{"compound": "indium gallium antimonide InGa2Sb3", "space_group": "Cmc21, #36", "system": "(110) slab, film thickness 8.6 Å", "method": "DFT-HSE06", "calculated band-gap energy [eV]": 1.49}
{"compound": "(100) Cd3S2Te surface", "space_group": "Imm2, #44", "system": "film thickness 4.3 Å", "method": "HISS+SOC", "calculated band-gap energy [eV]": 3.31}
{"compound": "(100) HgGeSe surface", "space_group": "Pmn21, #31", "system": "film thickness 11.6 Å", "method": "HISS", "calculated band-gap energy [eV]": 0.53}
{"compound": "Cu2SiTe3", "space_group": "Fdd2", "system": "(010) surface, 12.5 Å film", "method": "DFT-HSE06", "calculated band-gap energy [eV]": 0.50}
{"compound": "lanthanum rhodium phosphide LaRhP", "space_group": "P63/mmc, #194", "system": "(11-20) slab, film thickness 4.1 Å", "method": "MS1", "calculated band-gap energy [eV]": 0.00, "experimental value": "bulk LaRhP (phase not stated): band gap 0 eV (a metal, no gap)"}
{"compound": "V-Ir compound VIr5", "space_group": "Cmmm, #65", "system": "(100) slab, film thickness 7.6 Å", "method": "DFT-r2SCAN", "calculated band-gap energy [eV]": 0.00}
{"compound": "EuTiO3Cl", "space_group": "C2/m", "method": "DFT-r2SCAN", "calculated band-gap energy [eV]": 0.41}
{"compound": "Nb-Cu-Pb compound Nb12Cu3Pb", "space_group": "Fm-3, #202", "method": "DFT-HSE06", "calculated band-gap energy [eV]": 0.00}
{"compound": "cadmoselite (CdSe)", "system": "(10-10) slab, film thickness 7.5 Å", "method": "HSE06@PBE", "calculated band-gap energy [eV]": 2.10, "experimental value": "bulk CdSe (wurtzite, P63mc): band gap 1.75 eV (300 K)"}
{"compound": "GaAl2B2N5", "space_group": "Imm2, #44", "method": "DFT-HSE06", "calculated band-gap energy [eV]": 4.03}
{"compound": "Lu-Ag compound LuAg4", "space_group": "I4/m, #87", "method": "DFT-r2SCAN", "calculated band-gap energy [eV]": 0.00}
{"compound": "Ca-Ir-Sn compound CaIr2Sn2", "space_group": "P4/nmm, #129", "method": "r²SCAN+rVV10", "calculated band-gap energy [eV]": 0.00}
{"compound": "Ti-Pd compound Ti3Pd4", "space_group": "I4/mmm, #139", "system": "(101) slab, film thickness 9.6 Å", "method": "DFT-r2SCAN", "calculated band-gap energy [eV]": 0.00}
{"compound": "Ti4TaRu", "space_group": "C2/m", "system": "(010) surface, 8.9 Å film", "method": "DFT-PBEsol", "calculated band-gap energy [eV]": 0.00}
{"compound": "sodium actinium lead sulfide NaAcPb2S4", "space_group": "I4/mmm, #139", "system": "(100) slab, film thickness 14.8 Å", "method": "DFT-HSE06", "calculated band-gap energy [eV]": 1.65}
{"compound": "AgGa2AsSeS", "space_group": "C2221, #20", "method": "DFT-HSE06", "calculated band-gap energy [eV]": 1.07}